First-principles data

[PBE] monoclinic Nb2TaCO2 (Cm, #8): ⟨d_NN⟩ (O site, 6-fold coordination) = 2.293 angstrom